COOH on the (110) surface of molybdenum precovered with 2.7 N(CH<sub>3</sub>)<sub>2</sub> species per nm² (A = 1.12 nm²) was studied in rev-vdW-DF2 (remark: this method missed its lab check on clean surfaces), where its formation energy relative to H<sub>2</sub>O(g), CH<sub>4</sub>(g) and H<sub>2</sub>(g) equals 0.47 eV and its adsorption energy penalty vs. the clean surface (positive = weaker binding) equals -0.09 eV.
an O vacancy with added NH near the interface of Al2SiO5 on GaN(0001) (0.8 Å into amorphous Al<sub>2</sub>SiO<sub>5</sub> from interface 1 (Ga face, (0001), of GaN)) was studied in TASK (remark: one site in one model; a metastable level in HSE06; the same calculation in HSE06 missed its lab check), where its E(+2/+1) − E<sub>V</sub>, with E<sub>V</sub> of GaN equals 0.83 eV and its E(+1/0) − E<sub>V</sub>, with E<sub>V</sub> of GaN equals 0.10 eV.
An N atom (bonded to 2 C and Ta; one of 3 alike) of intact adsorbed Ta(NMe2)5 on bare monoclinic HfO2(-111) (coverage 0.76 per nm²) was studied in r2SCAN+rVV10 (remark: partly dissociated, with a bond stretched by over 18%), where its minimum N–C bond length equals 1.43 Å, its maximum N–C bond length equals 1.46 Å, its r(N-Ta) equals 2.02 Å and its height h above the top non-H atom of the adsorbate-free slab equals 2.3 Å.
The band of the Si-O stretch of OH bonded to Si (mixed with the motion of the slab's own bonds; the lower in wavenumber of 2 such; 4 modes per cell) at the reacting site before the step O-H* + Si(nPr)(OMe)3 → O-Si(OMe)3* + C3H8 on a-SiO<sub>2</sub> (4.1 OH/nm²) (simulation cell of 1.5 nm²) was studied in r2SCAN+rVV10 (remark: such values missed their lab check in r2SCAN+rVV10; one small patch, and a learned potential made the glass), where its intensity-weighted mean harmonic frequency equals 964 cm^-1 and its harmonic frequency of the deuterated isotopologue (D replacing H) equals 918 cm^-1.
F_O in a-InGaZnO<sub>4</sub> (cooling rate 3 K/ps) (O site coordinated by two Zn (2.02, 2.10 Å) and two In (2.07, 2.12 Å) in the pristine host, Fermi level at CBM, relative to ½F<sub>2</sub> and ½O<sub>2</sub>) was studied in HSE06 (remark: a learned potential made the glass; not checked against measurements; one site in one model; includes a lasting rearrangement of the glass), where its defect formation energy E^f[X^q] for q = +1 equals -1.12 eV.
an N vacancy near the interface of a SiO<sub>2</sub> layer on the polar faces of GaN (0.7 Å into the GaN from interface 2, the N face, (000-1), of GaN against SiO2, total charge +2, reaction: H in the N vacancy → the vacancy + H on a nearby anion) was studied in HISS (remark: one path at one site in one model; may include a change elsewhere in the stack; not checked against measurements), where its activation energy of the forward reaction equals 1.62 eV, its backward barrier equals 2.11 eV and its reaction energy (negative = exothermic) equals -0.48 eV.
Within r²SCAN, Ru on the Al site at the coincidence interface between Al<sub>3</sub>Sc(111) and O-terminated α-quartz SiO<sub>2</sub>(0001) (area per solute 0.87 nm², supercell with 3:4 surface cells, rotation angle 30°, in-plane strains in SiO<sub>2</sub> of 1.7% and 1.7%) (remark: not checked against measurements; an idealized interface, with no sites tried inside the SiO2; the partner has distorted; a lower structure may exist; the conductor would break within itself first; the fracture surfaces are metastable; the bare oxygen-rich face may have a lower form) is found to have a fracture-surface segregation energy of a substitutional solute relative to bulk Al<sub>3</sub>Sc, solute on the Al<sub>3</sub>Sc side (negative if bound) of 0.05 eV.
The etch step (*Ge)(*GeH)2GeH + H(g) → Ge-H-Ge, with the radical bridging the two atoms whose bond has parted (H• breaking the Ge-Ge chain bond) on Ge(110):H (1 H per top Ge) (in-plane cell area of 1.36 nm²) was studied in r2SCAN+rVV10, where its d(Ge–H) of the new bond in the product equals 1.73 Å.
A titanium dopant on an indium site complexed with a silicon dopant on an indium site in bixbyite In<sub>2</sub>O<sub>3</sub> in Ia-3, cubic (charge +2, C1 symmetry, local vibrational mode: the 2nd highest of 5 found about its light atoms, mainly a stretch of O-Si) was studied in RPBE at r2SCAN's lattice (remark: its lab check passed, but had no case like this), where its harmonic wavenumber equals 736 cm^-1.
An interstitial nitrogen atom in 4H-SiC (polytype 4H, defect charge -1, defect conc. 1E20/cm3, excl. free-carrier scattering, directional avg.) was studied in r2SCAN + T-matrix and Boltzmann transport (remark: this method missed its lab check on dopants that give free carriers; the defect's scattering is probably a little low), where its thermal conductivity (lattice part, 200 K) equals 314 W/(m·K), its thermal conductivity (lattice part, 400 K) equals 139 W/(m·K) and its thermal conductivity (lattice part, 600 K) equals 95.3 W/(m·K).
Within optB86b-vdW on r2SCAN geometries, an interstitial rhenium atom in hexagonal NbB<sub>2</sub> in P6/mmm, hexagonal (remark: not checked against measurements; it pushes an atom of B off its site) is found to have a Re defect formation energy (reference: elemental bulk Re) of 8.56 eV.
Within ωB97M-V//ωB97X-D3(BJ), the gas-phase dissociative electron attachment e⁻ + BMe2(Me-amd) → BMe(Me-amd) + CH3⁻ (Me-amd: N,N'-dimethylacetamidinato) (remark: not checked against measurements) is found to have a thermochemical threshold at 0 K of 3.39 eV.
An O atom (bonded to 2 In, 1 Ga and 1 Zn; 3.03 Å from the defect) at an O vacancy (charge 0; the missing O was bonded to 3 In and 1 Ga; nearest metals Ga at 1.7 Å, In at 1.9 Å, In at 2.4 Å, In at 2.9 Å and In at 3.5 Å) in In-Ga-Zn oxide (amorphous, 10:1:1 metal atomic ratio) was studied in LAK on r2SCAN geometries (remark: such values missed their lab check; a learned potential made the glass), where its ¹⁷O quadrupolar coupling constant C_Q equals 2.95 MHz.
Ir migration by the vacancy mechanism in OsAl in Pm-3m (on Al's site, paired with a vacancy of Al, rich limits set by the pure elements or spontaneous vacancies, ignoring other compounds) was studied in r²SCAN (remark: this method missed its lab check; an upper bound; diffusion in real samples may be far faster), where its diffusion activation energy at the equilibrium vacancy concentration under Os-rich conditions equals 5.95 eV and its diffusion activation energy at the equilibrium vacancy concentration under Al-rich conditions equals 6.83 eV.
Within PW6B95-D3(BJ) on a saddle from the learned potential OrbMol-v2, the gas-phase ligand exchange RhCl(PF3)2 + SiH(CH3)3 → RhH(PF3)2 + SiCl(CH3)3 (remark: not checked against measurements; DFT didn't confirm this saddle) is found to have a relative electronic energy of the singlet TS for step 1 of 2 (separated reactants taken as zero) of -100.5 kJ/mol.
the V_O + 2H defect close to the interface of HfO<sub>2</sub>/SiO<sub>2</sub> on Si<sub>0.75</sub>Ge<sub>0.25</sub>(001) strained to match Si (in amorphous SiO<sub>2</sub> on top of Si<sub>0.75</sub>Ge<sub>0.25</sub>(001), 1.3 Å away from their boundary, interface 1) was studied in HSE06 (remark: one site in one model; one charge is only metastable; the passivant doesn't stay bonded at the defect; its depth differs with its charge; this method missed its lab check), where its E(+2/+1) − E<sub>V</sub>, with E<sub>V</sub> of Si<sub>0.75</sub>Ge<sub>0.25</sub> equals 1.03 eV and its E(+1/0) − E<sub>V</sub>, with E<sub>V</sub> of Si<sub>0.75</sub>Ge<sub>0.25</sub> equals -3.22 eV.
An interstitial cobalt atom in alpha-Al<sub>2</sub>O<sub>3</sub> (charge +1, spin 1, about S6 symmetry, nucleus: Al with 6 O at 1.83 to 2.03 Å, 2.81 Å from the atom with the most spin, mean of 6 alike) was studied in HSE06, where its aluminum-27 nuclear quadrupole coupling eQV_zz/h equals 1.99 MHz, its asymmetry of the EFG tensor equals 0.75 and its Voronoi atomic spin population ρ equals -0.002 electrons.
An O atom (bonded to 1 Ga and 3 Zn; 3.09 Å from the defect) at an O vacancy holding one H (charge +1; as H on metal; the missing O was bonded to 2 Ga and 1 Zn; nearest metals Ga at 1.8 Å, Ga at 1.9 Å, Zn at 2.6 Å, Zn at 2.9 Å and Ga at 3.3 Å) in a-GaZnO (Ga:Zn = 1:1) was studied in r²SCAN (remark: such values missed their lab check; a learned potential made the glass), where its ¹⁷O quadrupolar coupling constant C_Q equals 2.09 MHz and its asymmetry η<sub>Q</sub> of the quadrupole coupling tensor equals 0.62.
Within one-shot HSE06 on r2SCAN+rVV10 orbitals and geometries, an isolated slab with 6 metal-atom layers built from bulk ferroelectric Pca21 ZrO<sub>2</sub> in the (100) orientation (polar axis c, 1×2 cell, bare, doped with 1 Nb for Zr and 1 N for O per 51 Å² cell, dopants in the middle layers) (remark: not checked against measurements; the doped film is only metastable; the k-mesh can miss a band edge) is found to have a surface ionization potential on the side where the vacuum level lies higher of 8.25 eV, an ionization potential (IP) at the face with the lower vacuum level of 8.18 eV, an EA (higher-vacuum-level surface) of 3.61 eV, a depth of the conduction band minimum below the lower of the two surface vacuum levels of 3.54 eV and a calculated electronic band gap (counting any surface states) of 4.64 eV.
the reaction SiH2Cl2* → SiH2Cl* + Cl* on Ni/Si-terminated NiSi(111) precovered with 1.9 (EtCp) per nm² (1.54 nm² cell) was studied in harmonic transition-state theory on RPBE//rev-vdW-DF2 (remark: only an estimate, as no saddle converged), where its log₁₀(k_−1/s⁻¹), reverse step, per site with θ = 1 for each reacting adsorbate, T = 300 °C equals -1.8.
Rh(CH<sub>2</sub>CHCH<sub>2</sub>)(CO)<sub>2</sub>* dissociation to Rh(CH<sub>2</sub>CHCH)(CO)<sub>2</sub>* + H* on CH<sub>2</sub>CHCH<sub>2</sub>/Rh(211) with 1.9 CH<sub>2</sub>CHCH<sub>2</sub> species/nm² (A = 1.07 nm²) was studied in optB88-vdW//rev-vdW-DF2 (remark: the same calculation in rev-vdW-DF2 missed its lab check on clean surfaces' barriers), where its E<sub>TS</sub> − E(gas-phase reactant) equals -3.12 eV and its ΔE<sub>TS</sub> relative to the clean surface (gas-phase reference for both) equals 0.64 eV.
A C atom (in C2H5; bonded to 3 H and C) of reacted AlEt3 (split into C4H10Al (on Al and N) and C2H5 (on Al)) on bare AlN(10-10) (coverage 1.08 per nm²) was studied in PBEsol ΔSCF on r2SCAN+rVV10 geometries (remark: its lab check passed, but had no case like this; other products may be lower), where its C 1s binding energy (referenced to the vacuum level of the adsorbate-free surface, calibrated to one measured line) equals 289.67 eV.
the Σ13 (320)[001] symmetric tilt grain boundary in fcc Cu (tensile loading along the GB normal, 0 K, lateral cell constrained, 50 sites, minimum in-plane width 3.6 Å, GBs 13 Å apart, E<sub>cut</sub> = 450 eV, strain referred to the clean bicrystal length) was studied in r²SCAN, where its most-stretched Cu–Cu bond length at peak stress equals 3.29 Å, its radius of the largest void, to the nearest nucleus, at the highest stress equals 2.2 Å and its peak sideways sliding between neighbouring atoms at σ<sub>max</sub> equals 0.1 Å.
Within HSE06 on r2SCAN+rVV10 geometries, Al-doped m-HfO<sub>2</sub> (P21/c), 12.5 cat% Al, with 3.12% compensating O vacancies (epitaxial constraint: polar phase (111), biaxial strain 0%, orientation of lowest energy for this phase, 1 SQS, Hf<sub>28</sub>Al<sub>4</sub>O<sub>62</sub>) (remark: not checked against measurements; a more distorted form of the stress-free polar phase is lower) is found to have an energy difference from the polar Pca2_1 film, E − E<sub>film</sub>(Pca2_1) of -46.8 meV per formula unit.
a shorted capacitor of polar (Pca21) Hf0.5Zr0.5O2 (001) on Ti-ended TiN(111) and under RuAl(110) (8 cation planes thick, ordered alloy, rock-salt TiN and CsCl-type RuAl strained to fit the film, abrupt single-domain model, polarization counted from cubic fluorite, polarized toward the top interface) was studied in PBEsol with a finer k-mesh on r2SCAN+rVV10 geometries (remark: the same calculation in HSE06 missed its lab check), where its electron barrier height for polarization directed away from the interface equals 0.83 eV, its n-type Schottky barrier with polarisation pointing towards the interface equals 1.61 eV, its p-type Schottky barrier with polarisation pointing away from the interface equals 3.24 eV and its φ<sub>Bp</sub> at the interface where P points from the film into the electrode equals 2.46 eV.
Within optB88-vdW//rev-vdW-DF2, SiH<sub>4</sub>* → SiH<sub>3</sub>* + H* on the Si-terminated NiSi<sub>2</sub>(111) surface with 1.7 PF<sub>3</sub>/nm² preadsorbed (A = 1.15 nm²) (remark: the same calculation in rev-vdW-DF2 missed its lab check on clean surfaces' barriers; an adsorbed state may be short-lived) is found to have an E<sub>a</sub>,rev (from separately adsorbed products) of 1.59 eV.
Within GGA-PBEsol, an ordered alloy with Sn on 1 of 8 In sites in InP in F-43m, cubic (charge-neutral In<sub>7</sub>SnP<sub>8</sub> cell with F-43m symmetry, sheared on the (111) plane in the [11-2] direction, remaining stresses relaxed to zero) is found to have a shear component of the Cauchy stress at an imposed shear strain of 42% of 2.61 GPa.
Within HSE06 on r2SCAN geometries, an H atom (neighbours Zn at 1.67 Å (which has 4 O), Ga at 2.04 Å (4 O), In at 2.17 Å (5 O), In at 2.32 Å (6 O); nearest O at 2.40 and 2.42 Å) at interstitial H (charge -1; as H on metal; nearest metals Zn at 1.7 Å, Ga at 2.0 Å, In at 2.2 Å, In at 2.3 Å and Zn at 2.9 Å) in In-Ga-Zn oxide (amorphous, 2:3:1 metal atomic ratio) (remark: such values missed their lab check, which had only other elements; a learned potential made the glass; usually not the lowest form at this charge) is found to have a C_Q(²H) of 0.040 MHz and an asymmetry η<sub>Q</sub> of the quadrupole coupling tensor of 0.18.
Within r2SCAN ΔSCF on r2SCAN+rVV10 geometries, an O atom (bonded to Mo, and to Zn of the surface; one of 2 alike) of intact adsorbed MoO2Cl2 on bare zinc-blende ZnS(110) (areal coverage of 0.82 per square nanometer) (remark: not checked against measurements) is found to have an O 1s binding-energy shift excluding final-state relaxation, relative to O bound to Mo in gaseous MoO<sub>2</sub>Cl<sub>2</sub> of 0.49 eV.
HI(ads) → H(ads) + I(ads) over Ru(0001) at 9.8 nm⁻² CO precoverage (A = 1.02 nm²) was studied in rev-vdW-DF2 (remark: the saddle is mainly another motion than the bond's breaking), where its r(I···H) of the scissile bond in the transition structure equals 1.72 Å, its ν<sub>imag</sub> of the transition state (magnitude, slab frozen) equals 355 cm^-1, its net QTAIM charge on the adsorbate in the transition state equals 0.33 e and its ZPE(TS) − ZPE(reactant state) equals -0.04 eV.
Within r2SCAN+rVV10, the reaction Ca-O + HF → Ca-F + H-O of one molecule with one Ca-O bond in CaMgSi<sub>2</sub>O<sub>6</sub> (amorphous) (one representative site: d(Ca–O) = 2.26 Å, attacked Ca neighbors 6 O, leaving O neighbors 1 Si + 3 Ca, ∠Ca–O–X = 90°, 117°, 127° from this bond) (remark: this method missed its lab check on reaction energies; a learned potential made the glass; other bonds change too; the search is unsure in glasses with a metal; the molecule falls apart with no barrier; the attacked bond doesn't fully break; includes a lasting rearrangement of the glass) is found to have a G(products) − G(reactants) at 25 °C with each gas at 1 bar of 0.38 eV, a G(products) − G(reactants) at 400 °C with each gas at 1 bar of 0.96 eV and a G(products) − G(reactants) at 900 °C with each gas at 1 bar of 1.72 eV.
Within LC-ωPBE-D3(BJ)/SMD//B3LYP-D4, H<sub>3</sub>PO<sub>4</sub>-induced rupture of the Si-O linkage in the Si(CH<sub>2</sub>CH<sub>2</sub>CF<sub>3</sub>)(OH)<sub>2</sub>-OSiH<sub>3</sub> cluster (a model of a low-k film or a silane monolayer) in aqueous solution (associative pathway, 3 additional explicit waters, etchant concentration 1 mol/L) (remark: this method missed its lab check; a lower path may exist) is found to have a Gibbs free energy barrier at 25 °C (largest rise from the reactants or any preceding minimum) of 76.3 kJ/mol and a log10 of the per-bond transition state theory rate in s⁻¹ at 25 °C in 1 M etchant of -0.6.